compound & theory & remark & result \\
\hline
crystalline Ir₃W electrode on a-HfO₂, interfacial oxygen 7 nm⁻² & DFT (r2SCAN) & a learned potential made the glass & Φ_m,vac (separated metal slab) 6.297 eV; W_sep (unrelaxed) 2.466 J m-2 \\
Co₃Ti electrode on a-HfO₂ & DFT (r2SCAN) & a learned potential made the glass & Φ_m,vac (separated metal slab) 3.942 eV; W_sep (unrelaxed) 2.918 J m-2 \\
largely disordered Y₃Hf electrode on a-HfO₂, interfacial oxygen 4.5 nm⁻² & DFT (r2SCAN) & a learned potential made the glass & Φ_m,vac (separated metal slab) 3.058 eV \\
largely disordered CaW on amorphous HfO2 with 4.5 O/nm² between them & DFT (r2SCAN) & a learned potential made the glass & Φ_m,vac (separated metal slab) 2.828 eV \\